Simulation summary

1. LuO6Pb2Ta (space group R3): r2SCAN+rVV10 heat of formation -2.65 eV atom⁻¹
2. CdGa2O4 (space group R-3m): DFT-r2SCAN heat of formation -1.74 eV atom⁻¹; vs observed: CdGa2O4 (Fd-3m): formation enthalpy = -1355 kJ/mol (298 K)
3. NNb (space group P-62m): DFT-PBEsol heat of formation -1.32 eV atom⁻¹; vs observed: NNb (phase not stated): formation enthalpy = -236.4 kJ/mol, or -1.225 eV/atom (298.15 K)
4. Sc3Hf2Ga3 (space group P63/mcm): DFT-r2SCAN heat of formation -0.54 eV atom⁻¹
5. HfIr5Ti2 (space group Cmmm): OFR2 heat of formation -0.82 eV atom⁻¹
6. As2LaLi3 (space group R-3m): DFT-r2SCAN heat of formation -1.01 eV atom⁻¹
7. Hg7MoP13 (space group P-3): r2SCAN+rVV10 heat of formation 0.11 eV atom⁻¹
8. Sb3Ti2ZnZr3 (space group P6_3/mcm): r2SCAN+rVV10 heat of formation -0.74 eV atom⁻¹